At the DFT (PBEsol) level, FePd2Ni5 (I4/mmm, tetragonal) shows a polycrystalline transverse sound velocity of 3.066 km s⁻¹ and a Θ_D (elastic) of 450.7 K.

According to DFT (PBEsol), CsAgS3 (C2/c, monoclinic) has a polycrystalline transverse sound velocity of 1.320 km s⁻¹ and a Θ_D (elastic) of 146.8 K.

According to MACE-MPA-0 (machine-learned potential), Pb6S2TeSe3 (Cm, monoclinic) has a polycrystalline transverse sound velocity of 1.655 km s⁻¹ and a Θ_D (elastic) of 176.6 K.

At the MACE-MPA-0+D3(BJ) (machine-learned potential) level, CdMg3Zn2O6 (Cm, monoclinic) shows a polycrystalline transverse sound velocity of 2.787 km s⁻¹ and a Θ_D (elastic) of 401.4 K.

At the PET-OMat-S (machine-learned potential) level, Ba3Hf3AsP5 (Cm) shows a polycrystalline transverse sound velocity of 2.599 km s⁻¹ and a Θ_D (elastic) of 293.2 K.

According to DFT (PBEsol), AuAlS2 (P2/c) has a polycrystalline transverse sound velocity of 2.366 km s⁻¹ and a Θ_D (elastic) of 298.4 K.

At the MACE-MPA-0 (machine-learned potential) level, ZrTi2Co2Si3 (Cmcm) shows a polycrystalline transverse sound velocity of 3.860 km s⁻¹ and a Θ_D (elastic) of 528.0 K.

According to PET-OMAD-S (machine-learned potential), SrCaPd6Ga (Cm) has a polycrystalline transverse sound velocity of 2.003 km s⁻¹ and a Θ_D (elastic) of 255.5 K.

According to MACE-MPA-0 (machine-learned potential), Zr2Ru2IrRh3 (Fmmm, orthorhombic) has a polycrystalline transverse sound velocity of 2.911 km s⁻¹ and a Θ_D (elastic) of 386.6 K.

According to PET-OMat-S (machine-learned potential), LuPdAu3 (Cm, monoclinic) has a polycrystalline transverse sound velocity of 1.588 km s⁻¹ and a Θ_D (elastic) of 201.5 K.

According to PET-OMAD-S (machine-learned potential), Cs3La3TeS5 (Cm, monoclinic) has a polycrystalline transverse sound velocity of 1.774 km s⁻¹ and a Θ_D (elastic) of 183.9 K.

At the MACE-MPA-0 (machine-learned potential) level, Li9SbAs2 (Immm, orthorhombic) shows a polycrystalline transverse sound velocity of 3.095 km s⁻¹ and a Θ_D (elastic) of 408.1 K.

According to r2SCAN meta-GGA, La3Al2Ga2 (Immm, orthorhombic) has a polycrystalline transverse sound velocity of 2.433 km s⁻¹ and a Θ_D (elastic) of 267.2 K.

At the DFT (PBEsol) level, MnCo3Al4 (P4/mmm, tetragonal) shows a polycrystalline transverse sound velocity of 4.299 km s⁻¹ and a Θ_D (elastic) of 627.8 K.

According to DFT (PBEsol), BaSrCu6O8 (Immm) (remark: doubtful) has a polycrystalline transverse sound velocity of 2.595 km s⁻¹ and a Θ_D (elastic) of 359.7 K.

At the GFN1-xTB (tight binding) level, PbBi2TeSe3 (P2/m) shows a polycrystalline transverse sound velocity of 1.603 km s⁻¹ and a Θ_D (elastic) of 178.6 K.

According to PET-MAD-S 1.6 (machine-learned potential), Y4AlS6 (C2, monoclinic) has a polycrystalline transverse sound velocity of 3.323 km s⁻¹ and a Θ_D (elastic) of 388.5 K.

At the r2SCAN meta-GGA level, Tl8S2TeSe (P-1, triclinic) shows a polycrystalline transverse sound velocity of 0.984 km s⁻¹ and a Θ_D (elastic) of 101.5 K.

At the DFT (PBEsol) level, K2MgZrSe3S (Pm, monoclinic) shows a polycrystalline transverse sound velocity of 2.558 km s⁻¹ and a Θ_D (elastic) of 290.0 K.

At the PET-OMat-S+D3(BJ) (machine-learned potential) level, Ba3ZnNi2O6 (C2, monoclinic) shows a polycrystalline transverse sound velocity of 2.107 km s⁻¹ and a Θ_D (elastic) of 274.9 K.

According to PET-MAD-S 1.6 (machine-learned potential), Ta4NbW5 (Cmmm) has a polycrystalline transverse sound velocity of 2.043 km s⁻¹ and a Θ_D (elastic) of 265.6 K.

At the PET-OMat-S (machine-learned potential) level, Fe3Ni2Pd3 (Cmmm, orthorhombic) shows a polycrystalline transverse sound velocity of 2.733 km s⁻¹ and a Θ_D (elastic) of 385.2 K.

According to vdW-DF, ZnIn2Se2S2 (Cmm2, orthorhombic) has a polycrystalline transverse sound velocity of 2.110 km s⁻¹ and a Θ_D (elastic) of 229.7 K.

According to SevenNet-l3i5 (machine-learned potential), V2FeNi3Zn6 (I4mm, tetragonal) has a polycrystalline transverse sound velocity of 2.303 km s⁻¹ and a Θ_D (elastic) of 330.9 K.

At the DFT (PBEsol) level, Ga4AlP4As (I-4m2) shows a polycrystalline transverse sound velocity of 3.490 km s⁻¹ and a Θ_D (elastic) of 420.3 K.

At the DFT (PBEsol) level, TlAsSe3 (P2_1, monoclinic) shows a polycrystalline transverse sound velocity of 1.068 km s⁻¹ and a Θ_D (elastic) of 118.0 K.

According to GAM, Ga2Al2PSb3 (Pmm2, orthorhombic) has a polycrystalline transverse sound velocity of 2.775 km s⁻¹ and a Θ_D (elastic) of 300.2 K.

At the DFT (PBEsol) level, NaLi2Lu3Rh3Sb3 (Imm2, orthorhombic) shows a polycrystalline transverse sound velocity of 2.360 km s⁻¹ and a Θ_D (elastic) of 301.4 K.

According to PET-OMat-S (machine-learned potential), Hf5ZrP2As2 (Amm2, orthorhombic) (remark: doubtful: it relaxed to a cell whose proportions differ from the given one's by over 8%) has a polycrystalline transverse sound velocity of 1.936 km s⁻¹ and a Θ_D (elastic) of 240.4 K.

At the MACE-MPA-0 (machine-learned potential) level, Li3CdTi4Al4Ga4 (Fmm2, orthorhombic) shows a polycrystalline transverse sound velocity of 3.517 km s⁻¹ and a Θ_D (elastic) of 463.4 K.

According to PET-MAD-S 1.6 (machine-learned potential), Mg5STe2Se2 (Cm, monoclinic) has a polycrystalline transverse sound velocity of 2.225 km s⁻¹ and a Θ_D (elastic) of 244.0 K.

According to MACE-MPA-0+D3(BJ) (machine-learned potential), Pb2In3GaO8 (R-3m, rhombohedral) has a polycrystalline transverse sound velocity of 1.979 km s⁻¹ and a Θ_D (elastic) of 271.2 K.